At the PET-MAD-S 1.6 (machine-learned potential) level, a neutral Al monovacancy (9-fold site) in cubic Ti₆Rh₇Al₁₆ [Fm3̄m, no. 225] (29-atom supercell, elemental reference states) shows an E_form of 2.60 eV. According to PET-OMat-S (machine-learned potential), a neutral N monovacancy (site 4 of 7) in monoclinic Ga₄Al₄N₇P [Cm, no. 8] (32-atom supercell, elemental reference states) has an E_form of 3.30 eV. According to HSE06, neutral Ar at an interstitial site in hexagonal Li₃As (trilithium arsenide) [P6₃/mmc, no. 194] (24-atom cell, As-rich growth conditions) (remark: doubtful: it includes the strain energy of another functional's geometry) has an E_form of 2.62 eV. According to PBEsol, a neutral Sb-on-P antisite (site 3 of 3) in GaAlPSb [Pm] (24-atom cell, from the pure elements) has an E_form of 1.00 eV.